Calculated properties

[rev-vdW-DF2] SiCl2OC(CH3)(CHC(CH3)(O)) adsorbed on Si-terminated MnP-type RhSi(011) (axes b < a < c) (remark: some starts fell apart, so it may be short-lived): closest O(ads)–Si(surf) contact = 1.71 Å, closest C(ads)–Si(surf) contact = 1.97 Å, closest Si(ads)–Rh(surf) contact = 2.32 Å, closest Cl(ads)–Si(surf) contact = 2.41 Å, maximum C-C bond length within the adsorbate = 1.52 Å, longest C-O bond length in the adsorbate = 1.45 Å
[ωB97X-D3(BJ)] transition state of the gas-phase abstraction Ru(cymene)(tmm) + H → Ru(cyclo[C(CH(CH3)2)CHCHC(CH2)CHCH])(tmm) + H2, doublet path; cymene: p-cymene, tmm: trimethylenemethane: abs(ν_imag) = 1512 cm-1, q_Hirshfeld (first reactant fragment) = 0.04 e, total spin population on the atoms of the first reactant = 0.54
[HSE06] tetragonal germanium oxide, V_O–N_O, ground-state configuration in each charge state (remark: the supercell may bias an open shell's anisotropy; not checked against measurements): lowest eigenvalue of the elastic dipole tensor in charge state +2, with the Fermi level at the VBM (positive for lattice expansion) = -1.7 eV, P2 (principal elastic dipole components ordered P1 ≤ P2 ≤ P3, positive = expansive), q = +2, EF = E_VBM = 11.6 eV, largest principal value of the elastic dipole tensor in charge state +2 with the Fermi level at the VBM (positive for lattice expansion) = 15.1 eV
[PBEsol on rescaled r2SCAN geometries] scandium trialuminide (Al3Sc) (Pm-3m, No. 221), Cl bound to the Sc vacancy, nearest neighbors of Cl: 12 Al (remark: not checked against measurements): vacancy trapping energy of interstitial chlorine neglecting zero-point energy (positive when trapping is favorable) = 2.92 eV, trapping energy of interstitial chlorine at the vacancy (positive if trapping is favourable, including r2SCAN zero-point energy) = 2.93 eV
[RPBE//rev-vdW-DF2] the reaction SiF3CH3* → CH3* + SiF3* on Ir(111) (remark: a much lower path may exist; DFT didn't follow the whole path): apparent activation energy relative to the gas-phase reactant = 1.88 eV
[transition-state theory on ωB97M-V//r2SCAN+rVV10 with a CCSD(T) cluster correction] Si(111), with one H on each top Si atom, etch step (*Si)SiH2Cl + HF(g) → *SiH + SiH2ClF(g) (HF breaking the last Si-Si back bond), 1.15 nm² cell (remark: r2SCAN+rVV10 missed its lab check on barriers): log10 of the pseudo-first-order rate constant in s⁻¹ per free site, from the gas at 1 Torr and 25 °C = -23.8, log10 of the pseudo-first-order rate constant in s⁻¹ per free site, from the gas at 1 Torr and 250 °C = -12.5, log10 of the pseudo-first-order rate constant in s⁻¹ per free site, from the gas at 1 Torr and 600 °C = -6.4, log10 of the first-order rate constant in s⁻¹ for reaction of the adsorbed reactant at 25 °C = -17.6, log10 of the first-order rate constant in s⁻¹ for reaction of the adsorbed reactant at 250 °C = -5.2
[scalar-relativistic CCSD(T)] isolated Fe⁰–Sn⁰ atom pair, for the lowest-energy unrestricted determinant found (remark: less sure, as one determinant describes the pair poorly; unlike r2SCAN's): Nα − Nβ at R = 1.2 Å = 2
[CCSD(T)//ωB97X-D3(BJ)] gas-phase dissociative ionization e⁻ + FeCp → Fe + Cp⁺ + 2 e⁻ (remark: not checked against measurements; a ground state's spin is unsure): 0 K thermochemical threshold energy = 11.11 eV
[HSE06 ΔSCF on r2SCAN+rVV10 geometries] monoclinic HfO2(-111) hydroxylated to 2.3 bridged and 2.3 terminal OH groups/nm², C atom (bonded to 2 H and 2 C; C-C 1.53 to 1.54 Å) of intact adsorbed BuPO3H2, areal coverage of 0.76 per square nanometer (remark: not checked against measurements; at best metastable, as a reacted form is lower): core-level C 1s binding-energy shift (relative to C bonded to 2 H and 2 C in gaseous BuPO3H2, 1.52 and 1.53 Å from its heavy neighbours) = -0.62 eV
[r2SCAN] amorphous In-Ga-Zn oxide (In:Ga:Zn = 1:3:6), Zn atom (bonded to 4 O; 3.58 Å from the defect) at interstitial H (charge -1; as a hydroxyl; nearest metals Ga at 2.4 Å, Zn at 2.5 Å, Zn at 2.6 Å, Zn at 2.7 Å and Ga at 2.9 Å) (remark: not checked against measurements; a learned potential made the glass; metals trap two of the electrons, and in HSE06 such forms are almost never as stable as charge +1; includes a lasting rearrangement of the glass; without the cell's charged background, about 0.2 eV higher per unit of positive charge; with the core hole its sign may differ): initial-state Zn 1s core-level binding energy shift relative to the Zn average in the defect-free film = 0.08 eV, initial-state chemical shift of the Zn 1s XPS binding energy from the same atom's defect-free value = -0.31 eV
[ωB97M-V//ωB97X-D3(BJ)] RhCl + H⁻ channel of DEA to gaseous RhHCl (remark: not checked against measurements): 0 K thermochemical threshold energy = 1.70 eV
[harmonic transition-state theory on r2SCAN+rVV10//rev-vdW-DF2] reaction Ti(CH3CH(CH3)O)4* → Ti(CH3CH(CH3)O)3* + CH3CH(CH3)O* on Al-terminated γ-TiAl(110) (remark: the same calculation in rev-vdW-DF2 missed its lab check on barriers; the slab's lower magnetic state isn't used): log10 k_fwd (s⁻¹) at 200 °C = 3.7, log10 k_fwd (s⁻¹) at 300 °C = 5.4, log10 k_fwd (s⁻¹) at 400 °C = 6.7, log10 of the reverse rate constant in s⁻¹ at 300 °C, per site at unit coverages = 5.1, log₁₀ of the surface reaction probability per collision from the gas phase at 300 °C = 0.0